Computed values

When H at a (10$\bar{1}$2)[1$\bar{2}$10] STGB in hcp Ru (at interstitial sites, 1.46 atoms nm⁻² of solute) is calculated with LAK + Landauer transport (remark: the same calculation in r2SCAN missed its lab check on pure metals' clean boundaries; may not be converged), the change in specific resistance relative to the clean grain boundary is -0.002 fΩ m², the area-normalized resistance is 0.548 fΩ m², the average reflection probability R is 48.9 % and the Landauer G/A is 0.8931 ×10¹⁵ S/m².
When a C atom (bonded to 2 H and C, and to N of the surface) of intact adsorbed C2H4 on bare AlN(10-10) (coverage 1.08 per nm²) is calculated with PBEsol ΔSCF on r²SCAN+rVV10 geometries (remark: its lab check passed, but had no case like this), the C 1s XPS peak position on a binding-energy scale zeroed at the adsorbate-free surface's vacuum level and calibrated with one measured line is 290.12 eV.
We ran RPBE//r²SCAN+rVV10 on the etch step (*N)3SiF + COF2(g) → (*N)2SiF2 + *N(COF) (COF2 breaking the Si-N back bond) on amorphous Si$_3$N$_4$ with F and NH surface densities of 4.3 and 4.3 nm⁻², respectively (1.16 nm² slab cell, reaction at the Si with starting bonds of 1.58 Å to F and 1.73, 1.77 and 1.80 Å to N, of which the 1.77 Å one is cleaved) (remark: not checked against measurements; one patch of a glass that a learned potential made; one site of one small amorphous model; the surface is metastable, as it has a lower form) and found that its E$_{ads}$ = E(surface + reactant) − E(surface) − E(reactant) is 0.41 eV and its relative energy of the product at the best site found (separated reactants as zero) is -0.37 eV.
We ran r²SCAN molecular dynamics on the recoil ejection of O from the surface of initially bare TiN(100), then modified (N replaced by 2 O: 5.6 per nm²) (outward normal impulse on the oxygen atom, bound to the surface via 2 titanium neighbors and recessed 0.02 Å from the highest atom, recoil energy 11.93 eV, one trajectory in a 0.71 nm² cell at 0 K) and found that its instantaneous E$_k$ of O in the surface-normal direction at 43.87 fs is 2.46 eV, its instantaneous E$_k$ of O in the surface-normal direction at 53.8 fs is 1.96 eV and its instantaneous E$_k$ of O in the surface-normal direction at 64.36 fs is 1.66 eV.
When non-polar orthorhombic (Pbcn) HfO2 with Ni on 6.25% of the cation sites and compensating vacancies on 3.12% of the O sites (stress-free, one quasi-random Hf30Ni2O62 cell) is calculated with HSE06 on r²SCAN+rVV10 geometries (remark: not checked against measurements), the highest occupied level relative to that of the polar Pca2_1 phase, aligned at the anions is 0.04 eV and the conduction band minimum relative to that of the polar Pca21 phase (aligned at the anions) is -0.11 eV.
When an O atom (bonded to 4 In; to 3 In without the defect; 2.50 Å from the defect) at interstitial H (charge -1; as H on metal; nearest metals In at 1.8 Å, In at 2.0 Å, In at 2.8 Å, In at 3.2 Å and In at 3.3 Å) in amorphous-phase In$_2$O$_3$ is calculated with LAK on r²SCAN geometries (remark: such values missed their lab check; a learned potential made the glass; usually not the lowest form at this charge), the ¹⁷O quadrupolar coupling constant C_Q is 3.61 MHz.
We ran harmonic transition-state theory on rev-vdW-DF2 on the reaction Ir(EtCp)(cod)* → Ir(cyclo[CH2CH2CHCHCH2CHCHCH])(EtCp)* + H* on Al/Ir-terminated IrAl(110) (cod: 1,5-cyclooctadiene) (remark: this method missed its lab check on barriers) and found that its log₁₀ of the forward rate constant k$_f$ (s⁻¹) at 200 °C is 8.6, its log₁₀ of the forward rate constant k$_f$ (s⁻¹) at 300 °C is 9.3, its log₁₀ of the forward rate constant k$_f$ (s⁻¹) at 400 °C is 9.9, its log10 of the reverse reaction rate per site in s⁻¹ at unit coverages and 300 °C is -3.9 and its base-10 logarithm of the reactive sticking coefficient at 300 °C is -0.5.
When the reaction Si-N + HBr → Si-Br + H-N of one molecule with one Si-N bond in vitreous Si$_2$N$_2$O (one representative bond, length 1.75 Å, reacting Si center with 2 O and 2 N neighbors, departing N with 3 Si at 131° and 132° relative to the bond) is calculated with r²SCAN on r²SCAN+rVV10 geometries (remark: not checked against measurements; a learned potential made the glass), the initial-state energy (molecule next to the bond) referenced to the free gas and the bare glass is 1.89 eV.
When gaseous Mo(iPrCp)⁺ (triplet, rearranged, cation of: (isopropylcyclopentadienyl)molybdenum) is calculated with PBE0-D3(BJ)//ωB97X-D3(BJ) (remark: the singlet is spin-contaminated, so the true gap is probably about twice this), the ΔE(triplet → singlet) excluding zero-point energy is 0.35 eV.
When the gas-phase oxidative addition Ir(EtCp) + H2 → IrH2(EtCp) is calculated with r²SCAN-D4 on a saddle from the learned potential OrbMol-v2 (remark: not checked against measurements; DFT didn't confirm this saddle; strong spin-orbit coupling is left out), the transition-state electronic energy relative to the separated reactants (triplet path) is 14.5 kJ/mol.
When SiMe3(NHSiMe3) adsorbed on bare C54-TiSi2(001) (molecularly adsorbed at 0.64 per nm²) is calculated with r²SCAN+rVV10 (remark: not checked against measurements; the thin slab distorts; the surface is metastable, as it has a lower form; a bond of the surface opens), the E$_{slab}$+ads − E$_{slab}$ − E$_{ads}$,free is -1.19 eV.
When Zn/Hf co-substituted wurtzite GaN with cation-site fractions of 8.33% Zn and 8.33% Hf (no applied stress, one SQS realization with cell contents Ga$_{40}$Zn$_4$Hf$_4$N$_{48}$, uniformly poled (one domain)) is calculated with r²SCAN+rVV10, the clamped-ion piezoelectric coefficient e33 is -0.90 C/m2, the internal-strain term of e33 is 2.09 C/m2 and the clamped-ion elastic stiffness constant c33 is 431 GPa.
When the reaction [C6H4N3]* + Ru(EtCp)2 → EtCp* + [C6H4N3]Ru(EtCp) (Ru(EtCp)2 = bis(ethylcyclopentadienyl)ruthenium) at a full inhibitor layer of benzotriazole (bound by benzotriazole + OH* → C6H4N3* + H2O; 2.1 per nm²) on amorphous SiO$_2$ surface bearing 4.1 OH groups per nm² (lateral cell area: 1.45 nm²) is calculated with rev-vdW-DF2//r²SCAN+rVV10 (remark: not checked against measurements; a higher saddle may lie on the way; from a constrained structure, not a true saddle; one patch of a glass that a learned potential made; the slab has a lower form), the E$_{TS}$ − E(separated reactants) is 3.39 eV and the E$_a$ from the adsorbed state is 4.35 eV.
We ran DFT-r2SCAN on W solute at the Σ5(210)[001] STGB in fcc Ir (one impurity atom per 0.83 nm²) (remark: only its sign was checked against measurements; the fracture surfaces are metastable) and found that its Rice-Wang ΔW$_{sep}$ per solute, most favorable free-surface site on either side of the fracture (< 0 embrittling) is -0.12 eV and its ΔW$_{sep}$ (solute at its lowest-energy fracture-surface site) is -0.02 J/m².
We ran DFT-r2SCAN on interstitial H in WC [P-6m2] (most stable site, H next to 3 W and 6 C) and found that its closest H-W contact is 1.74 Å, its closest H-C contact is 2.22 Å and its d(H–nearest ideal W site) is 1.68 Å.
We ran r²SCAN with semicore states on a Ga atom (bonded to 5 O at 1.84 to 2.31 Å) in non-crystalline In–Ga–Zn oxide with [In]:[Ga]:[Zn] = 2:2:1 (undefected host, quenched structure no. 3) (remark: such values missed their lab check; a learned potential made the glass) and found that its ⁷¹Ga C_Q is -25.8 MHz.
We ran r²SCAN-D4/SMD//B3LYP-D4 with 12 explicit outer waters on the aqueous half-reaction [Cr(OH)(H2O)5]²⁺ + e⁻ ⇌ [Cr(OH)(H2O)4]⁺ + H2O (remark: the method's mean absolute error on like measurements is 0.30 V) and found that its standard electrode potential vs SHE is -1.03 V.
When HfO$_2$ in the tetragonal P42/nmc phase (variable-cell relaxation to zero stress) is calculated with r²SCAN+rVV10 (remark: this method missed its lab check; functionals disagree widely), the average clamped static dielectric constant is 79.6, the smallest principal component of the clamped static dielectric tensor is 16.8, the middle principal static relative permittivity at fixed strain is 109.0 and the greatest principal value of the static relative permittivity tensor at zero strain change is 113.0.
We ran PBE0-D3(BJ)/SMD//B3LYP-D4 on Si–H bond cleavage in SiH$_2$F-H by H2O in aqueous solution (microsolvated by 3 additional waters, in pure water, associative channel) (remark: this method missed its lab check) and found that its ΔG‡(25 °C, largest rise from reactants or any earlier minimum) is 61.8 kJ mol⁻¹ and its decadic logarithm of the Eyring–Polanyi rate per bond in s⁻¹ at 25 °C in neat water is 2.0.
When an In atom (bonded to 4 O; to 5 O without the defect; 2.40 Å from the defect) at an O vacancy (charge 0; the missing O was bonded to 1 In, 1 Ga and 1 Zn; nearest metals Ga at 1.5 Å, Zn at 1.7 Å, In at 2.4 Å, Zn at 3.2 Å and In at 3.7 Å) in non-crystalline In–Ga–Zn oxide with [In]:[Ga]:[Zn] = 5:1:6 is calculated with LAK on r²SCAN geometries (remark: such values missed their lab check, which had only other elements; a learned potential made the glass), the ¹¹⁵In NQCC (C_Q) is -279 MHz.
We ran transition-state theory on optB88-vdW//r²SCAN+rVV10 on the reaction AcOH → OAc* + H* (by O-H scission; AcOH = acetic acid) on amorphous Al$_2$O$_3$ surface bearing 7.2 OH groups per nm² (lateral cell area 1.11 nm², under 10 Pa of gas) (remark: r2SCAN+rVV10 missed its lab check on sticking probabilities; includes a surface proton's move; one patch of a glass that a learned potential made; the slab has a lower form) and found that its log10(k/s⁻¹) from the adsorbed state at 250 °C is 11.0.
We ran r²SCAN + Boltzmann transport with a constant mean free path on 4H hexagonal Ag (r2SCAN-relaxed structure) (remark: not checked against measurements) and found that its transverse orbital magnetoresistance Δρ/ρ at Bλ = 100 T nm (averaged over three axes) is 0.50 %, its transverse orbital magnetoresistance Δρ/ρ at Bλ = 1000 T nm (averaged over three axes) is 8.9 %, its relative resistivity change from orbital motion in a longitudinal magnetic field, averaged over three axes at Bℓ = 100 T nm is 0.050 % and its relative resistivity change from orbital motion in a longitudinal magnetic field, averaged over three axes at Bℓ = 1000 T nm is 1.2 %.
When an O atom (bonded to 2 In, 1 Ga and 1 Zn at 1.89 to 2.49 Å) in non-crystalline In–Ga–Zn oxide with [In]:[Ga]:[Zn] = 2:1:1 (undefected host, quenched structure no. 7) is calculated with r²SCAN with semicore states (remark: such values missed their lab check; a learned potential made the glass), the ¹⁷O quadrupolar coupling constant C_Q is 5.00 MHz.
We ran HISS on Ge on N's site in wurtzite GaN [P63mc] (net spin 2 μB at charge +1 and 1 μB at charge 0) (remark: such values missed their lab check) and found that its Franck–Condon energy E$_{FC}$ in final charge state +1, from the ground-state geometry of initial charge state 0 is 0.58 eV, its Huang–Rhys factor S for relaxation in charge state +1 from the geometry of charge state 0 is 14, its energy of the effective phonon mode at charge +1, 1D configuration coordinate for the +1/0 transition is 35 meV, its Franck–Condon energy E$_{FC}$ in final charge state 0, from the ground-state geometry of initial charge state +1 is 0.63 eV, its Huang–Rhys factor S for relaxation in charge state 0 from the geometry of charge state +1 is 14 and its energy of the effective phonon mode at charge 0, 1D configuration coordinate for the +1/0 transition is 39 meV.